{"formula": "MgHg4Te5", "sg": "Cm, #8", "case": "Al atom occupying a Hg lattice site (site 3 of 4), substituted fraction x = 1/12", "xc": "DFT (r2SCAN)", "remark": "doubtful", "substitution energy [eV]": -0.34}
{"formula": "Zr4MnRh3", "sg": "P4/mmm, #123", "case": "(1 1 0)-oriented surface, 6.8-Å-thick slab", "xc": "DFT (PBEsol)", "surface formation energy [J m-2]": 1.87}
{"formula": "La2RuNi3Si4", "sg": "P-4m2", "case": "Cu substituting for Ni (4-fold site), 8.33% Cu", "xc": "HISS", "D(E) averaged from about 0.4 eV below to about 0.4 eV above EF [states/eV per atom]": 0.323}
{"formula": "Ag4SnSiS2Te4", "sg": "Cm, #8", "xc": "r²SCAN+D3(BJ)", "photon energy at which the absorption coefficient reaches 10 μm⁻¹ [eV]": 1.119, "reflectance at 589 nm [%]": 28.20, "n(589 nm)": 3.122, "extinction coefficient k at 589 nm": 0.635, "n(193 nm)": 1.767, "extinction coefficient k at 193 nm": 1.756}
{"formula": "Cs2PdH4", "sg": "P42/mnm, #136", "case": "neutral H self-interstitial, 28-atom host supercell", "xc": "DFT (PBEsol)", "calculated energy separation between the highest filled and lowest empty states [eV]": 0.762}
{"formula": "Mo6Cr7", "sg": "R-3m, #166", "xc": "DFT (PBEsol)", "lowest ω_opt(Γ) (< 0 if imaginary) [cm⁻¹]": 94.08}
{"formula": "SrMg2Au", "sg": "Cmcm", "case": "(110) surface, 8.2 Å film", "xc": "hybrid DFT (HSE06)", "calculated bandgap energy [eV]": 0.00}
{"formula": "CuAg3Cd2I8", "sg": "C2, #5", "xc": "hybrid DFT (HSE06)", "crystal density [g/cc]": 5.026, "mean distance to the closest neighbouring atom [Å]": 2.768, "cell parameter a [Å]": 9.185, "unit-cell parameter b [Å]": 12.74, "unit-cell edge length c [Å]": 9.189, "β (conventional cell) [°]": 90.04}
{"formula": "MoReS3Te", "sg": "Pmn21, #31", "xc": "r²SCAN+D3(BJ)", "cell parameter a [Å]": 3.225, "unit-cell parameter b [Å]": 5.592, "unit-cell edge length c [Å]": 12.88, "crystal density [g/cc]": 7.233, "mean distance to the closest neighbouring atom [Å]": 2.447, "avg. interlayer spacing [Å]": 6.442}
{"formula": "Sc2ZrCo3", "sg": "P-3m1, #164", "case": "neutral Co antisite on the Zr site, 36-atom host supercell", "xc": "DFT (r2SCAN)", "D(E) averaged from about 0.4 eV below to about 0.4 eV above EF [states/eV per atom]": 0.415, "near-EF spin polarization [%]": 29.74, "total spin moment ms of the cell [Bohr magnetons]": 12.75, "largest on-site spin moment [Bohr magnetons]": 2.204}
{"formula": "YCoC", "sg": "P42/mmc, #131", "case": "B atom occupying a C lattice site, substituted fraction x = 1/8", "xc": "hybrid DFT (HSE06)", "D(E) averaged from about 0.4 eV below to about 0.4 eV above EF [states/eV per atom]": 0.211, "near-EF spin polarization [%]": 16.08, "total spin moment ms of the cell [Bohr magnetons]": 13.35, "largest on-site spin moment [Bohr magnetons]": 1.934}
{"formula": "Nb2Te3Se3", "sg": "Pm, #6", "xc": "TM", "remark": "doubtful: it includes the strain energy of another functional's geometry", "E_f [eV per atom]": -0.54}
{"formula": "ZrMn4In", "sg": "F-43m, #216", "case": "Ti atom occupying a Zr lattice site, substituted fraction x = 1/4", "xc": "DFT (PBEsol)", "cell parameter a [Å]": 6.837, "average of the 16 shortest interatomic distances from the doping site [Å]": 2.829, "relative change in mean atomic volume [%]": -1.477}
{"formula": "Nb3TeSe", "sg": "Fmm2, #42", "xc": "rev-vdW-DF2", "atomic volume [Å^3/atom]": 21.0}
{"formula": "Fe4CoGe2", "sg": "R-3m", "case": "neutral Ge-on-Fe antisite (next to 1 Co, 9 Fe and 4 Ge), 28-atom cell, from the pure elements", "xc": "r²SCAN+rVV10", "remark": "doubtful: it includes the strain energy of another functional's geometry", "formation energy [eV]": 0.97}
{"formula": "MgZrRhGa", "sg": "F-43m, #216", "xc": "PET-OMat-S (machine-learned potential)", "atomic volume [Å^3/atom]": 17.3}
{"formula": "Sr8RhAu2", "sg": "C2/m", "case": "(010) surface, 9.6 Å film", "xc": "DFT (r2SCAN)", "mean distance to the closest neighbouring atom [Å]": 3.015, "film thickness (nucleus to nucleus) [Å]": 8.734, "shortest interatomic distance [Å]": 2.879}
{"formula": "orthorhombic potassium niobate", "case": "As atom occupying an O lattice site (6-fold site), substituted fraction x = 1/18", "xc": "DFT (PBEsol)", "total spin moment ms of the cell [Bohr magnetons]": 1, "largest on-site spin moment [Bohr magnetons]": 0.401}
{"formula": "LiMnF4", "sg": "P21/c, #14", "case": "(0 1 0)-oriented surface, 4.6-Å-thick slab", "xc": "hybrid DFT (HSE06)", "calculated bandgap energy [eV]": 4.99}
{"formula": "InAlPSb", "sg": "R3m", "case": "(11-20) surface, 8.4 Å film", "xc": "DFT (r2SCAN)", "surface formation energy [J m-2]": 0.35}
{"formula": "HfTa2MoC3", "sg": "R3m, #160", "case": "Pb atom occupying a Ta lattice site (site 1 of 2), substituted fraction x = 1/8", "xc": "OFR2", "remark": "doubtful: it includes the strain energy of another functional's geometry", "substitution energy [eV]": 3.30}
{"formula": "Ra2TlTaO6", "sg": "Fm-3m, #225", "case": "(1 1 0)-oriented surface, 12.0-Å-thick slab", "xc": "hybrid DFT (HSE06)", "calculated min. direct gap [eV]": 1.980}
{"formula": "Ga4GeSb2Te", "sg": "I-42m, #121", "case": "Cd atom occupying a Ga lattice site, substituted fraction x = 1/16", "xc": "DFT (r2SCAN)", "substitution energy [eV]": 0.70}
{"formula": "MnFe3Pt", "sg": "Fmm2, #42", "xc": "DFT (PBEsol)", "remark": "doubtful: the cells may differ in a second way, such as a distortion that only some of them made, so their differences needn't come from the stated change", "D(E) averaged from about 0.4 eV below to about 0.4 eV above EF [states/eV per atom]": 1.063, "near-EF spin polarization [%]": -3.12, "largest on-site spin moment [Bohr magnetons]": 2.996}